First-principles data

Within r²SCAN, a Zn atom (bonded to 4 O; 3.60 Å from the defect) at interstitial H (charge +1; as a hydroxyl; nearest metals Zn at 2.4 Å, Ga at 2.4 Å, Zn at 2.5 Å, Zn at 2.7 Å and Ga at 2.9 Å) in non-crystalline Ga-Zn oxide of metal composition Ga:Zn = 1:2 (remark: such values missed their lab check; a learned potential made the glass) is found to have a ⁶⁷Zn quadrupole coupling constant (C_Q) of 24.5 MHz and an electric-field-gradient (EFG) asymmetry η of 0.31.
A Zn atom (neighbours O at 1.94, 1.96 and 2.03 Å; H at 1.70 Å; nearest metal Zn at 3.00 Å; 1.7 Å from the defect) at an O vacancy holding one H (charge -1; as H on metal; the missing O was bonded to 2 In and 2 Zn; nearest metals Zn at 1.8 Å, In at 2.3 Å, In at 2.4 Å, Zn at 2.7 Å and Zn at 3.6 Å) in non-crystalline In-Zn oxide of metal composition In:Zn = 1:5 was studied in r²SCAN (remark: such values missed their lab check; a learned potential made the glass; it may ionize in a larger cell; metals trap two of the electrons, and in HSE06 such forms are almost never as stable as charge +1), where its ⁶⁷Zn quadrupole coupling constant (C_Q) equals 12.8 MHz and its electric-field-gradient (EFG) asymmetry η equals 0.64.
A Zn atom (bonded to 4 O; 3.21 Å from the defect) at an O vacancy holding one H (charge -1; as H on metal; the missing O was bonded to 2 In and 1 Zn; nearest metals Zn at 1.9 Å, In at 2.1 Å, In at 2.2 Å, Zn at 2.6 Å and Zn at 2.9 Å) in non-crystalline In-Zn oxide of metal composition In:Zn = 1:3 was studied in LAK on r2SCAN geometries (remark: such values missed their lab check; a learned potential made the glass; it may ionize in a larger cell; metals trap two of the electrons, and in HSE06 such forms are almost never as stable as charge +1), where its ⁶⁷Zn quadrupole coupling constant (C_Q) equals -14.5 MHz.
A Zn atom (bonded to 4 O; 3.57 Å from the defect) at interstitial H (charge -1; as H on metal; nearest metals In at 1.8 Å, Zn at 1.9 Å, Zn at 2.1 Å, In at 2.9 Å and In at 2.9 Å) in non-crystalline In-Zn oxide of metal composition In:Zn = 1:2 was studied in LAK on r2SCAN geometries (remark: such values missed their lab check; a learned potential made the glass; usually not the lowest form at this charge), where its ⁶⁷Zn quadrupole coupling constant (C_Q) equals -15.0 MHz.
A Zn atom (bonded to 4 O; 3.95 Å from the defect) at interstitial H (charge -1; as a hydroxyl; nearest metals In at 2.2 Å, Zn at 2.3 Å, Zn at 2.3 Å, Zn at 2.5 Å and Zn at 2.8 Å) in non-crystalline In-Zn oxide of metal composition In:Zn = 1:1 was studied in HSE06 on r2SCAN geometries (remark: such values missed their lab check; a learned potential made the glass; it may ionize in a larger cell; metals trap two of the electrons, and in HSE06 such forms are almost never as stable as charge +1), where its ⁶⁷Zn quadrupole coupling constant (C_Q) equals 33.1 MHz.
Within LAK on r2SCAN geometries, a Zn atom (neighbours O at 1.94, 1.97 and 2.05 Å; H at 1.62 Å; nearest metal Ga at 3.10 Å; 1.62 Å from the defect) at an O vacancy with one H 3.6 Å away (charge -1; as H on metal; the missing O was bonded to 4 Zn; the metals nearest to the vacant site are Zn at 1.6 Å, In at 1.6 Å, Zn at 1.9 Å, Zn at 3.3 Å and Zn at 3.5 Å) in amorphous In-Ga-Zn oxide (In:Ga:Zn = 1:3:6) (remark: such values missed their lab check; a learned potential made the glass; metals trap two of the electrons, and in HSE06 such forms are almost never as stable as charge +1) is found to have a ⁶⁷Zn quadrupole coupling constant (C_Q) of 10.7 MHz and an electric-field-gradient (EFG) asymmetry η of 0.12.
A Zn atom (bonded to 4 O at 1.93 to 2.04 Å) in a-InGaZnO (In:Ga:Zn = 5:1:6) (defect-free quenched configuration #5) was studied in r²SCAN (remark: such values missed their lab check; a learned potential made the glass), where its ⁶⁷Zn quadrupole coupling constant (C_Q) equals -15.8 MHz and its electric-field-gradient (EFG) asymmetry η equals 0.60.
Within LAK on r2SCAN geometries, a Zn atom (neighbours O at 1.94, 1.98 and 2.14 Å; H at 1.62 Å; nearest metal Zn at 2.93 Å; 1.62 Å from the defect) at an O vacancy holding one H (charge -1; as H on metal; the missing O was bonded to 1 Ga and 2 Zn; nearest metals Ga at 1.6 Å, Zn at 1.7 Å, Zn at 2.3 Å, Zn at 3.1 Å and Zn at 3.2 Å) in a-InGaZnO (In:Ga:Zn = 1:1:4) (remark: such values missed their lab check; a learned potential made the glass; metals trap two of the electrons, and in HSE06 such forms are almost never as stable as charge +1) is found to have a ⁶⁷Zn quadrupole coupling constant (C_Q) of 21.0 MHz and an electric-field-gradient (EFG) asymmetry η of 0.45.